Computed values

According to B2GP-PLYP-D3(BJ)//ωB97X-D3(BJ), the gas-phase dissociative electron attachment e⁻ + PtCp(OH) → PtCp⁻ + OH (remark: not checked against measurements) has a thermochemical threshold at 0 K of 2.28 eV. According to CCSD(T)//ωB97X-D3(BJ), the gas-phase dissociative electron attachment e⁻ + CH2=C=O → CHCO⁻ + H (parent molecule: ketene) (remark: not checked against measurements) has a thermochemical threshold at 0 K of 2.21 eV. According to ωB97M-V//r2SCAN+rVV10, the reaction N-H* + RuCp2 → N-Ru(C5H5)* + CpH (RuCp2 = bis(cyclopentadienyl)ruthenium) on amorphous Si3N4 with 4.3 NH2 and 4.3 NH per nm² (1.16 nm² cell) (remark: not checked against measurements; its edge-sharing tetrahedra may be unusually reactive; one patch of a glass that a learned potential made; the slab has a lower form) has an adsorbed-product state energy with respect to the isolated reactants of 1.21 eV, an overall reaction energy, separated reactants to separated products of 2.05 eV and a byproduct desorption energy, E_des of 0.84 eV. At the B2GP-PLYP-D3(BJ)//ωB97X-D3(BJ) level, dissociative electron attachment to gas-phase PdOF yielding O⁻ and PdF (remark: not checked against measurements) shows a thermochemical threshold at 0 K of 1.35 eV. According to ωB97M-V//ωB97X-D3(BJ), gas-phase CO2⁺ production via e⁻ + OAc → CO2⁺ + CH3 + 2e⁻ (parent molecule: the neutral radical of the acetato ligand) (remark: not checked against measurements) has a thermochemical threshold at 0 K of 13.07 eV. At the r2SCAN ΔSCF on r2SCAN+rVV10 geometries level, a Hf atom (in Cl3Hf; bonded to 3 Cl, and to 3 O of the surface) of the adsorbed product of the step O-H* + HfCl4 → O-HfCl3* + HCl on α-quartz SiO2(10-10) with 7.6 vicinal silanols per nm² (adsorbed at an areal density of 0.76/nm²) (remark: not checked against measurements; the product may have lower forms; less sure for a transition metal in a compound) shows an EB(Hf 4f7/2) − EB(Hf 4f7/2 of Hf bonded to 4 Cl in gas-phase HfCl4) of -1.04 eV, a ΔBE_initial(Hf 4f7/2) vs. Hf bonded to 4 Cl in HfCl4(g) of -0.33 eV and a screening contribution to the Hf 4f7/2 binding energy shift with respect to Hf bound to 4 Cl atoms in gaseous HfCl4 of -0.71 eV. At the r2SCAN+rVV10 level, the reaction HfCl4 → HfCl3* + Cl* on Co(0001), with a full layer of H in fcc hollows (0.84 nm² cell) (remark: this method missed its lab check on barriers; a higher saddle may lie on the way) shows a reaction barrier from the adsorbed state of 0.67 eV and a saddle-point energy relative to the isolated reactants of 0.18 eV. At the DD-PBE0 on HSE06 geometries level, the complex formed by a H interstitial defect and an Al monovacancy in wurtzite AlN (charge -1, spin 1/2, about Cs symmetry, nucleus: N with 4 Al at 1.89 to 1.93 Å, 2.87 Å from the atom with the most spin, mean of 2 alike) shows a ¹⁴N isotropic hyperfine coupling constant of 3.98 MHz, an axial part b of the ¹⁴N hyperfine interaction (A∥ = a_iso + 2b) of 2.14 MHz, an e²Qq/h (¹⁴N) of 0.13 MHz and a spin density integrated over the atom's Voronoi cell of 0.037 electrons. According to hybrid DFT (HSE06), a Pt interstitial defect in diamond-cubic Ge (chemical potentials referenced to the elemental phases) (remark: an unsure finite-size correction; a lower state may be missing; a hybrid suits this metal reservoir poorly; not checked against measurements) has a formation energy with the Fermi level at midgap of 1.46 eV, a lowest-formation-energy charge state at midgap of 0.00 e and an energy of formation for net charge 0 with the electron chemical potential at the VBM of 1.46 eV. According to optB88-vdW//r2SCAN+rVV10, the reaction O-H* + RuCp2 → O-Ru(C5H5)* + CpH (RuCp2 = bis(cyclopentadienyl)ruthenium) on amorphous HfO2 with 6.7 OH per nm² (1.19 nm² cell) (remark: r2SCAN+rVV10 missed its lab check on barriers; one patch of a glass that a learned potential made) has a reaction barrier from the adsorbed state of 1.97 eV and a saddle-point energy relative to the isolated reactants of 0.84 eV. According to DFT (r2SCAN), antipolar orthorhombic (Pbca) Hf0.5Zr0.5O2 with Ga on 6.25% of the cation sites and compensating vacancies on 1.56% of the O sites (clamped to the polar phase's (001) plane at -1% biaxial strain, in its own lowest orientation, one quasi-random Hf15Zr15Ga2O63 cell) (remark: not checked against measurements) has a shortest edge length of the pseudo-cubic unit cell of 4.988 Å, a pseudocubic lattice parameter bpc, with apc ≤ bpc ≤ cpc of 5.097 Å and a max(apc, bpc, cpc) of 5.211 Å. According to rev-vdW-DF2, the band of the symmetric Si-H stretch of SiH2 bonded to C and Si (one mode per cell) at the reacting site after the step SiH3CH3(g) → SiH2CH3* + H* (at an adatom and the nearest rest atom (bare Si and bare Si)) on clean Si(111)-2×2 with adatoms (1.5 nm² cell) (remark: the product may have lower forms) has a band position (harmonic approximation) of 2101 cm^-1. At the r2SCAN-D4/SMD//B3LYP-D4 with no outer waters level, the aqueous half-reaction [Sn(OH)4(H2O)2] + 2 H⁺ + 2 e⁻ ⇌ [Sn(OH)2(H2O)] + 3 H2O (remark: the same calculation in ωB97M-V/SMD missed its lab check; the method's mean absolute error on like measurements is 0.26 V) shows a standard potential E° vs. SHE of 0.21 V. According to hybrid DFT (HSE06), an undercoordinated Si atom with three O neighbours near the interface in model 3 of SiO2 on Si(001) (3.6 Å into the amorphous SiO2 from interface 2, total charge 0, reaction: Si-H + HF → Si-F + H2) (remark: one path at one site in one model; more than one step, with one saddle converged; not checked against measurements) has a forward activation energy of 1.74 eV and an ETS − EFS of 2.58 eV. At the PBE0-D3(BJ)//ωB97X-D3(BJ) level, the gas-phase dissociative electron attachment e⁻ + GeH2(NMe2)2 → GeH(NMe2)2⁻ + H (remark: not checked against measurements) shows a thermochemical threshold at 0 K of 1.71 eV. At the r2SCAN with HSE06 band edges level, Ru replacing Zr in baddeleyite (O2Zr) (remark: not converged with the cell's size; a charge may not be stable; less sure for a partly filled d or f shell; the carriers may be the host's own; the host's gap may be too narrow) shows a (+4/+3) transition level above the valence band of 0.07 eV and a (+4/+3) transition level below the conduction band of 5.13 eV.